crystal  space group  case  functional  remark  result
Si2TiZr (010) surface  Pmn21, No. 31  d_slab = 13.5 Å  r²SCAN  -  DOS near EF (about ±0.2 eV) 0.485 states/eV per atom
titanium(III) nitride (110) surface  -  d_slab = 4.5 Å  rev-vdW-DF2  -  DOS near EF (about ±0.2 eV) 0.582 states/eV per atom
iron tetraboride (010) surface  Pnnm, No. 58  d_slab = 7.9 Å  PBEsol  doubtful  DOS near EF (about ±0.2 eV) 0.368 states/eV per atom
α-scandium  -  -  rSCAN  -  DOS near EF (about ±0.2 eV) 1.822 states/eV per atom; mean magnitude of the group velocity on the Fermi surface 2.529 10⁵ m/s
Hf4SnZn (010) surface  C2/m, No. 12  d_slab = 3.6 Å  PBE  -  DOS near EF (about ±0.2 eV) 1.173 states/eV per atom
GeSiTi (010) surface  Fdd2, No. 43  d_slab = 8.6 Å  vdW-DF-cx  -  DOS near EF (about ±0.2 eV) 0.895 states/eV per atom
Ru2Zr (10-10) surface  P63/mmc, No. 194  d_slab = 4.4 Å  r²SCAN  -  DOS near EF (about ±0.2 eV) 1.288 states/eV per atom
Al4Ti (001) surface  Immm, No. 71  d_slab = 14.0 Å  PBE  -  DOS near EF (about ±0.2 eV) 0.839 states/eV per atom
columbium carbide (10-10) surface  P63/mmc, No. 194  d_slab = 8.0 Å  PBE  -  DOS near EF (about ±0.2 eV) 0.469 states/eV per atom
C3Hf2Zr  P-3m1, No. 164  -  optB88-vdW  -  DOS near EF (about ±0.2 eV) 0.138 states/eV per atom
α-CrO4Sr2 (001) surface  I4/mmm, No. 139  d_slab = 12.5 Å  PBE  -  DOS near EF (about ±0.2 eV) 0.390 states/eV per atom; spin polarisation near the Fermi level 97.24 %; maximum local spin moment 1.725 μ_B
Ca2PtZn  Amm2  -  PBEsol  -  DOS near EF (about ±0.2 eV) 0.555 states/eV per atom; mean magnitude of the group velocity on the Fermi surface 4.962 10⁵ m/s
HfZrN2  C2/m  (010) surface, 6.4 Å film  PBE  -  DOS near EF (about ±0.2 eV) 0.430 states/eV per atom
InBi  P4/nmm  -  PBE  -  DOS near EF (about ±0.2 eV) 0.292 states/eV per atom; mean magnitude of the group velocity on the Fermi surface 6.467 10⁵ m/s
L12 Au3Cu  -  -  PW91  -  DOS near EF (about ±0.2 eV) 0.315 states/eV per atom; mean magnitude of the group velocity on the Fermi surface 8.284 10⁵ m/s
AuCuSn8 (100) surface  C222, No. 21  d_slab = 13.3 Å  r²SCAN  doubtful  DOS near EF (about ±0.2 eV) 0.430 states/eV per atom
3R-tantalum disulphide  -  nanosheet, 2 layers thick  WC  -  DOS near EF (about ±0.2 eV) 0.736 states/eV per atom
NbSSe  P3m1, No. 156  nanosheet, 2 layers thick  PBE+D3(BJ)  -  DOS near EF (about ±0.2 eV) 0.619 states/eV per atom
Mo2NbTi (010) surface  Imm2, No. 44  d_slab = 4.5 Å  PBEsol  -  DOS near EF (about ±0.2 eV) 1.379 states/eV per atom
rock-salt ScN  Fm-3m  (001) surface, 6.7 Å film  LDA  -  DOS near EF (about ±0.2 eV) 0.022 states/eV per atom
MoSi2Ti (100) surface  Pmn21, No. 31  d_slab = 5.9 Å  r²SCAN  -  DOS near EF (about ±0.2 eV) 0.694 states/eV per atom
α-titanium(II) oxide  C2/m, No. 12  -  WC  -  DOS near EF (about ±0.2 eV) 0.392 states/eV per atom
zirconium ruthenium phosphide (010) surface  Pnma, No. 62  d_slab = 7.7 Å  LDA  -  DOS near EF (about ±0.2 eV) 0.716 states/eV per atom
CoFe2Ni (110) surface  Pmmm, No. 47  d_slab = 8.2 Å  PBE  -  DOS near EF (about ±0.2 eV) 1.179 states/eV per atom; spin polarisation near the Fermi level -68.11 %; maximum local spin moment 2.804 μ_B
rhodium(IV) oxide (110) surface  P42/mnm, No. 136  d_slab = 12.7 Å  r²SCAN  -  DOS near EF (about ±0.2 eV) 0.698 states/eV per atom
Al2CoIr  P4/mmm, No. 123  -  PBE  -  DOS near EF (about ±0.2 eV) 0.250 states/eV per atom; mean magnitude of the group velocity on the Fermi surface 4.944 10⁵ m/s; spin polarisation near the Fermi level 32.32 %; maximum local spin moment 0.349 μ_B
CuAl2-type chromium diantimonide (101) surface  I4/mcm, No. 140  d_slab = 4.3 Å  r²SCAN  doubtful  DOS near EF (about ±0.2 eV) 0.544 states/eV per atom; spin polarisation near the Fermi level 40.87 %
C3NbTa2 (10-10) surface  P-3m1, No. 164  d_slab = 8.2 Å  LDA  -  DOS near EF (about ±0.2 eV) 0.354 states/eV per atom
O4TiW (100) surface  I-4m2, No. 119  d_slab = 3.9 Å  WC  -  DOS near EF (about ±0.2 eV) 0.507 states/eV per atom
α-molybdenum diboride (11-20) surface  -  d_slab = 7.5 Å  vdW-DF-cx  -  DOS near EF (about ±0.2 eV) 0.681 states/eV per atom
CuNiS2Se2  P2/m, No. 10  -  PBEsol  -  DOS near EF (about ±0.2 eV) 0.543 states/eV per atom
δ-tungsten mononitride  -  -  revPBE  -  DOS near EF (about ±0.2 eV) 0.527 states/eV per atom; mean magnitude of the group velocity on the Fermi surface 6.941 10⁵ m/s